Computed values

r2SCAN gives Be2Mg5Se3Te4 [R3m] a volume of 27.3 Å³/atom.

PET-OMat-S (machine-learned potential) gives the Mg-La-Pt-Li compound Mg3La3Pt2Li [P-62m] a volume of 24.6 Å³/atom.

PET-OMat-S+D3(BJ) (machine-learned potential) gives C6H8I4Hg2N2 [P-1] (at 2 GPa) a volume of 15.3 Å³/atom.

SevenNet-l3i5 (machine-learned potential) gives the La-Bi compound LaBi2 [Cmmm] a volume of 32.6 Å³/atom.

PBEsol gives HfPd2NiGe2 (hafnium palladium nickel germanide) [P-4m2] a volume of 15.9 Å³/atom.

r²SCAN+rVV10 predicts that W3S2Se4 [P3m1] has a volume of 20.4 Å³/atom.

HSE06+D3(BJ) predicts that C18H12N2S2 [P-1] has a volume of 10.5 Å³/atom.

rVV10 predicts that As2Bi4Te3 [P-3m1] has a volume of 32.7 Å³/atom.